{"compound": "defect chalcopyrite CoGa₂S₄", "system": "two-up, one-down spin sequence", "method": "PBE0", "magnetic moment [μB/atom]": 0.1}
{"compound": "Cs2Ag2HfSe4", "space_group": "C222", "method": "PET-OMat-S (machine-learned potential)", "bulk modulus [GPa]": 19}
{"compound": "Ti₂VMo₂", "space_group": "R3̄m", "method": "PET-OMAD-S (machine-learned potential)", "shear modulus (Hill average) [GPa]": 35.82, "Young's modulus (Hill average) [GPa]": 100.3, "elastic constant C11 [GPa]": 206.7, "elastic constant C12 [GPa]": 150.6, "elastic constant C13 [GPa]": 137.4, "elastic constant C33 [GPa]": 233.1}
{"compound": "Au₇Ag₂In₂", "space_group": "C2/m", "method": "r2SCAN", "volume [Å³/atom]": 19}
{"compound": "CuGa₄AlTe₈", "space_group": "P4̄2m", "system": "uniaxially strained by -1.5% along [001]", "method": "HSE06", "onset of strong absorption (10 per μm) [eV]": 2.377, "reflectance at 589 nm [%]": 28.28, "refractive index at 589 nm": 3.236, "extinction coefficient at 589 nm": 0.325, "refractive index at 193 nm": 1.856, "extinction coefficient at 193 nm": 2.423}
{"compound": "SrTiO₃", "space_group": "R3c", "method": "HSE06", "calculated smallest direct gap [eV]": 3.555, "observed": "SrTiO3 (cubic perovskite): smallest direct gap 3.75 eV (298 K, Gamma-Gamma)"}
{"compound": "Y6Sc2CN", "space_group": "P4/mmm", "method": "SevenNet-0 (machine-learned potential)", "lowest optical phonon at the zone centre (negative if imaginary) [cm⁻¹]": -52.48}
{"compound": "LaNiSn", "space_group": "P6̄2m", "method": "r2SCAN", "volume [Å³/atom]": 22}
{"compound": "Ru₃Ga₂B₂", "space_group": "Cmmm", "system": "uniaxially strained by +1.2% along [001]", "method": "PET-OMAD-S (machine-learned potential)", "energy relative to the unstrained cell [meV/atom]": 1.023, "uniaxial stress, positive in tension [GPa]": 2.885}
{"compound": "Ti₃Mo₅", "space_group": "P4/mmm", "method": "WC", "calculated band gap [eV]": 0.0}
{"compound": "Na2LiAsSe4", "space_group": "I-4", "method": "r2SCAN", "hole mass (harmonic mean over directions) [m_e]": 1.006, "median energy of the optical transitions [eV]": 5.401}
{"compound": "MgScTa", "space_group": "I4mm", "system": "lattice parameters set to MgScZr values", "method": "MACE-MPA-0 (machine-learned potential)", "shear modulus (Hill average) [GPa]": 24.38, "Young's modulus (Hill average) [GPa]": 61.98, "elastic constant C11 [GPa]": 90.96, "elastic constant C12 [GPa]": 18.97, "elastic constant C13 [GPa]": 39.24, "elastic constant C33 [GPa]": 45.05}
{"compound": "HfFeAl₅", "space_group": "P4/mmm", "system": "biaxial ε∥ = -3.6%, (110) plane", "method": "rMS-RPBEl", "volume [Å³/atom]": 15}
{"compound": "Ga₄PAsSb₂", "space_group": "Amm2", "method": "TM", "remark": "doubtful: the cell isn't fully relaxed", "volume [Å³/atom]": 25}
{"compound": "Ti₂Cu₃", "space_group": "Cmcm", "system": "strained +4.5% in shear between [001] and [100]", "method": "r2SCAN", "magnetic moment [μB/atom]": 0.3}
{"compound": "RuPt₆Ni", "space_group": "P4/mmm", "method": "r2SCAN", "remark": "doubtful", "volume [Å³/atom]": 15}
{"compound": "Na₂GaH₅", "space_group": "P4/mmm", "method": "r2SCAN0", "calculated band gap [eV]": 2.3}
{"compound": "Ca₈Co", "space_group": "Fm3̄m", "system": "uniaxially strained by -0.75% along [110]", "method": "HSE12s", "volume [Å³/atom]": 39}
{"compound": "MnCu₅As", "space_group": "P4/mmm", "system": "at 20 gigapascals", "method": "r2SCAN+rVV10", "magnetic moment [μB/atom]": 0.6}
{"compound": "PtAg6", "space_group": "R-3m", "system": "at 10 GPa", "method": "LDA (VWN)", "density of states within about 0.2 eV of the Fermi level [states/eV per atom]": 0.269}
{"compound": "Cd₂GeSe₄", "space_group": "I4̄2m", "method": "GLLB-SC", "remark": "doubtful", "hole mass (harmonic mean over directions) [m_e]": 0.796}
{"compound": "NaBaCdSb", "space_group": "P4̄3m", "method": "r2SCAN+SOC", "remark": "doubtful: it includes the strain energy of another functional's geometry", "formation energy [eV/atom]": -0.5}
{"compound": "AuCu₃", "space_group": "I4/mmm", "system": "uniaxially strained by +3% along [001]", "method": "r2SCAN", "mean transverse strain [%]": -1.178}
{"compound": "Sn₂Ge₂SeTe₃", "space_group": "Pm", "system": "uniaxially strained by +1.6% along [010]", "method": "r2SCAN+rVV10", "longest distance from Ge to its first shell of neighbours [Å]": 2.812, "mean transverse strain [%]": -0.661}